First-principles data

* Y2SiBr2 (P-3m1): r2SCAN+rVV10 shifted to the HSE06 gap zero-frequency electronic refractive index 3.50, electronic contribution to the dielectric constant 12.2, 589 nm refractive index 1.97, static electronic birefringence 1.169, birefringence at 589 nm 1.496, photon energy hν at the 1 per micron onset of direct absorption 0.83 eV
* InSbF4 (P21/c): r2SCAN+rVV10 shifted to the HSE06 gap zero-frequency electronic refractive index 1.89, electronic contribution to the dielectric constant 3.58, 589 nm refractive index 1.97, static electronic birefringence 0.109, birefringence at 589 nm 0.143, Vd 15
* Li4AsF (Cmc21): r2SCAN shifted to the HSE06 gap zero-frequency electronic refractive index 2.29, electronic contribution to the dielectric constant 5.26, 589 nm refractive index 2.47, static electronic birefringence 0.048, birefringence at 589 nm 0.070, Vd 9.4
* Li2SnP2O7 (P-1): r2SCAN shifted to the HSE06 gap zero-frequency electronic refractive index 1.73, electronic contribution to the dielectric constant 3.01, 589 nm refractive index 1.76, static electronic birefringence 0.022, birefringence at 589 nm 0.025, Vd 36
* K2AgMnBr5 (Cmc21): r2SCAN+U+rVV10 shifted to the HSE06 gap zero-frequency electronic refractive index 1.84, electronic contribution to the dielectric constant 3.37, 589 nm refractive index 1.88, static electronic birefringence 0.011, birefringence at 589 nm 0.013, Vd 29
* Rb2ReI2Br4 (I4/m): r2SCAN+rVV10 shifted to the HSE06 gap zero-frequency electronic refractive index 2.05, electronic contribution to the dielectric constant 4.22, 589 nm refractive index 2.19, static electronic birefringence 0.113, birefringence at 589 nm 0.169, photon energy hν at the 1 per micron onset of direct absorption 2.86 eV
* K2ReH9 (P-62m): r2SCAN shifted to the HSE06 gap zero-frequency electronic refractive index 1.71, electronic contribution to the dielectric constant 2.92, 589 nm refractive index 1.74, static electronic birefringence 0.006, birefringence at 589 nm 0.006, Vd 40
* CaLaMo2O8 (I-4): r2SCAN+U shifted to the HSE06 gap zero-frequency electronic refractive index 2.20, electronic contribution to the dielectric constant 4.85, 589 nm refractive index 2.10, static electronic birefringence 0.064, birefringence at 589 nm 0.181, photon energy hν at the 1 per micron onset of direct absorption 1.42 eV
* Sr2ZnBiAs (P21/m): r2SCAN shifted to the HSE06 gap + SOC zero-frequency electronic refractive index 3.40, electronic contribution to the dielectric constant 11.6, 589 nm refractive index 3.56, static electronic birefringence 0.948, birefringence at 589 nm 0.785, photon energy hν at the 1 per micron onset of direct absorption 0.53 eV
* MgSn2Se4 (C2): r2SCAN+rVV10 shifted to the HSE06 gap zero-frequency electronic refractive index 2.91, electronic contribution to the dielectric constant 8.46, 589 nm refractive index 3.47, static electronic birefringence 0.138, birefringence at 589 nm 0.435, photon energy hν at the 1 per micron onset of direct absorption 1.54 eV
* Sb2Se (P1): r2SCAN+rVV10 shifted to the HSE06 gap zero-frequency electronic refractive index 4.30, electronic contribution to the dielectric constant 18.5, 589 nm refractive index 4.30, static electronic birefringence 1.340, birefringence at 589 nm 2.075, photon energy hν at the 1 per micron onset of direct absorption 0.96 eV
* V9Sb7O32 (P-1): r2SCAN+U shifted to the HSE06 gap zero-frequency electronic refractive index 2.28, electronic contribution to the dielectric constant 5.20, 589 nm refractive index 1.91, static electronic birefringence 0.175, birefringence at 589 nm 1.403, photon energy hν at the 1 per micron onset of direct absorption 1.53 eV
* α-Cs2MoO4 (Pnma): r2SCAN shifted to the HSE06 gap zero-frequency electronic refractive index 1.75, electronic contribution to the dielectric constant 3.07, 589 nm refractive index 1.78, static electronic birefringence 0.012, birefringence at 589 nm 0.013, Vd 38
* NiCrF6 (R-3): r2SCAN+U shifted to the HSE06 gap zero-frequency electronic refractive index 1.73, electronic contribution to the dielectric constant 3.00, 589 nm refractive index 1.82, static electronic birefringence 0.012, birefringence at 589 nm 0.013, photon energy hν at the 1 per micron onset of direct absorption 2.62 eV
* La2ZnTi3O10 (I-4m2): r2SCAN shifted to the HSE06 gap zero-frequency electronic refractive index 2.19, electronic contribution to the dielectric constant 4.81, 589 nm refractive index 2.26, static electronic birefringence 0.012, birefringence at 589 nm 0.006, Vd 25
* Na2LiTaS4 (P-42m): r2SCAN+rVV10 shifted to the HSE06 gap zero-frequency electronic refractive index 1.76, electronic contribution to the dielectric constant 3.10, 589 nm refractive index 1.82, static electronic birefringence 0.028, birefringence at 589 nm 0.034, Vd 16
* C16H14O5 (P-1): r2SCAN+rVV10 shifted to the HSE06 gap zero-frequency electronic refractive index 2.01, electronic contribution to the dielectric constant 4.03, 589 nm refractive index 2.32, static electronic birefringence 0.905, birefringence at 589 nm 1.501, photon energy hν at the 1 per micron onset of direct absorption 2.61 eV
* NaLuSe2 (R-3m): r2SCAN+rVV10 shifted to the HSE06 gap zero-frequency electronic refractive index 2.36, electronic contribution to the dielectric constant 5.58, 589 nm refractive index 2.50, static electronic birefringence 0.127, birefringence at 589 nm 0.169, Vd 13
* β-Mg2P2O7: r2SCAN shifted to the HSE06 gap zero-frequency electronic refractive index 1.61, electronic contribution to the dielectric constant 2.58, 589 nm refractive index 1.62, static electronic birefringence 0.008, birefringence at 589 nm 0.009, Vd 90; vs observed: Mg2P2O7 (P21/c): refractive index 1.602
* BaAg2TiF8 (P2/m): r2SCAN shifted to the HSE06 gap zero-frequency electronic refractive index 1.63, electronic contribution to the dielectric constant 2.67, 589 nm refractive index 1.66, static electronic birefringence 0.045, birefringence at 589 nm 0.052, Vd 31
* SmCuW2O8 (P-1): r2SCAN shifted to the HSE06 gap zero-frequency electronic refractive index 2.22, electronic contribution to the dielectric constant 4.92, 589 nm refractive index 2.35, static electronic birefringence 0.203, birefringence at 589 nm 0.286, photon energy hν at the 1 per micron onset of direct absorption 2.72 eV
* BiAuOSe (P21): r2SCAN shifted to the HSE06 gap zero-frequency electronic refractive index 2.98, electronic contribution to the dielectric constant 8.87, 589 nm refractive index 3.50, static electronic birefringence 0.058, birefringence at 589 nm 0.260, photon energy hν at the 1 per micron onset of direct absorption 1.99 eV
* Cs6IBr5 (C2/m): r2SCAN+rVV10 shifted to the HSE06 gap zero-frequency electronic refractive index 1.64, electronic contribution to the dielectric constant 2.68, 589 nm refractive index 1.66, static electronic birefringence 0.000, birefringence at 589 nm 0.000, Vd 35
* MnCrTi(PO4)3 (R3c): r2SCAN+U shifted to the HSE06 gap zero-frequency electronic refractive index 1.78, electronic contribution to the dielectric constant 3.19, 589 nm refractive index 1.82, static electronic birefringence 0.040, birefringence at 589 nm 0.044, Vd 28